First-principles data

At the r2SCAN+rVV10 level, tetragonal Bi2GaMg (space group P4/mmm) shows a density of states at the Fermi level of 0.54 per eV per atom.

According to r2SCAN meta-GGA, tetragonal MoPdV2 (space group P4/mmm) has a magnetic moment per atom of 0.00 μB/atom.

According to r2SCAN meta-GGA, orthorhombic Ge8IrY4 (space group Pmm2) has a bare conduction-electron plasma energy E_p of 3.73 eV, a lowest principal unscreened plasma frequency of 1.60 eV, an energy of the lowest plasmon mode of 15.81 eV, an α_s (opaque sample) of 43 %, a T_lum (film thickness 10 nm) of 31 % and an energy width ΔE of the hyperbolic window of 0.00 eV.

At the r2SCAN+rVV10 level, orthorhombic Cs2MnNbSe4 (space group Fddd) shows a centre of gravity of the occupied Se 4p states with respect to the top of the valence band of -3.19 eV.